First-principles data

We ran PET-OMAD-S (machine-learned potential) on In3As2Sb [P3m1, trigonal] and found that its modulus of rigidity (Hill average) is 21.65 GPa, its modulus of elasticity (Hill average) is 56.35 GPa, its second-order elastic constant C11 is 80.79 GPa, its second-order elastic constant C12 is 31.57 GPa, its second-order elastic constant C13 is 28.31 GPa and its second-order elastic constant C33 is 87.85 GPa.
When HfZr2TiO8 [Pm, monoclinic] (under uniaxial strain of -1% in the [001] direction) is calculated with GGA-PBEsol, the volume is 19.7 Å³/atom.